First-principles data

Hg interstitial in a-Pd78Cu6Si16, relaxed from the largest voids, site-averaged by r2SCAN meta-GGA (remark: a learned potential made the glass) => Bader effective charge of Hg at its stable site, positive for electron loss 0.13 e, atoms-in-molecules (AIM) volume of Hg at its stable site 17.8 Å3, magnetic moment of Hg at its equilibrium site 0.0 Bohr magnetons, equilibrium distance between Hg and the closest atom 2.66 angstrom
beta-Si3N4 in P63/m, P on N's site, 6h N site, charge +1, 1 unpaired electron, no free-carrier scattering, 1e20 defects/cm³, averaged over directions by PBEsol (partly with r²SCAN force constants) + T-matrix and Boltzmann transport (remark: the same calculation in r2SCAN missed its lab check on dopants that give free carriers; the defect's scattering is probably a little low; leaves out scattering by the defect's spin or reorientation; this method makes the pure crystal's conductivity far too high; rough, as an atom is too loosely held to be harmonic) => lattice thermal conductivity at room temperature with defect scattering from force-constant changes only 69.4 W m⁻¹ K⁻¹